First-principles data

formula; space group; system; functional; remark; result
bare Mo₂N(001) in its β phase; -; ordered monolayer of the thiol C6H6S (R-SH → RS* + ½ H2, R = phenyl), grafting density 3.69 molecules/nm², 2 per simulation cell; optB88-vdW on rev-vdW-DF2 geometries; "not checked against measurements; r2SCAN+rVV10's magnetism here may be an artefact; noisy by about 0.05 eV"; work function Φ of the uncoated substrate 4.15 eV
an As dangling bond (backed by one Al, one Ga and one In) near the interface of Al2O3 on As-terminated In0.5Ga0.5As(001); -; 1.0 Å into the In0.5Ga0.5As from interface 2, the lower As-terminated (001) face of In0.5Ga0.5As against Al2O3, total charge 0, reaction: As-H + HCl → As-Cl + H2; r2SCAN+rVV10; "one path at one site in one model; an end point may not be fully relaxed; more than one step, with one saddle converged; not checked against measurements"; transition-state energy relative to the isolated neutral passivated site and gas-phase HCl 1.14 eV
cubic zirconium carbide (ZrC); Fm3̄m, cubic; cleavage fracture on (111) planes, split across an interplanar gap of 1.36 Å, exposing zirconium on one face and carbon on the opposite face; r2SCAN; r2SCAN probably overstates the clean faces' magnetism; "cohesive stress at a rigid separation of 1.9 Å 23.5 GPa; cohesive stress at a rigid separation of 3.6 Å 1.24 GPa"
the aqueous cleavage of the Si-As bond of SiH2(OH)-AsH2 (a cluster model of arsenic-doped silicon) by water (helped by NH3); -; 3 further explicit waters, etchant at 1 mol/L, an alternative to the lowest path found, associative path; r2SCAN-D4/SMD//B3LYP-D4; this method missed its lab check; maximum Gibbs energy rise from the reactants or any minimum to a later transition state at 25 °C 50.2 kJ mol⁻¹